Compound & System & Theory & Remark & Core-level Mo 3d5/2 binding-energy shift (relative to Mo bonded to 6 C in gaseous hexacarbonylmolybdenum) [eV] & Final-state (screening) part of the Mo 3d5/2 shift (relative to Mo bonded to 6 C in gaseous hexacarbonylmolybdenum) [eV] \\
\hline
α-cristobalite SiO2(101) with 4.9 single silanols per nm² & Mo atom (in Cl3HMoS; bonded to 3 Cl and S, and to O of the surface) of the adsorbed product of the step O-MoCl4* + H2S → O-MoCl3(SH)* + HCl (earlier: MoCl5 binds at O-H and loses Cl as HCl), coverage 0.61 per nm² & r2SCAN ΔSCF on r2SCAN+rVV10 geometries & not checked against measurements; the product may have lower forms; less sure, as electrons probably drifted into a level that the hole pulls down; about the mean of a spin-split line; functionals disagree widely; less sure for a transition metal in a compound & 3.32 & -0.62 \\